Calculated properties

At the hybrid DFT (HSE06) level, Al-site Mo in wurtzite AlN (charge +2, spin 1/2, about Cs symmetry, nucleus: Al with 4 N at 1.86 to 1.94 Å, 3.21 Å from the atom with the most spin, mean of 2 alike) (remark: the isotropic part lacks core polarization) shows a ²⁷Al Fermi contact coupling A_iso of 18.0 MHz and a b(²⁷Al) = (A∥ − A_iso)/2 of 1.88 MHz.
At the PBEsol on HSE06 geometries level, a pair made of Al-site Ge and Al-site La in alpha-Al2O3 (charge +2, spin 1/2, about C1 symmetry, nucleus: Al with 6 O at 1.78 to 2.24 Å, 2.24 Å from the atom with the most spin) (remark: the isotropic part lacks core polarization) shows a ²⁷Al Fermi contact coupling A_iso of -11.9 MHz and a b(²⁷Al) = (A∥ − A_iso)/2 of -0.53 MHz.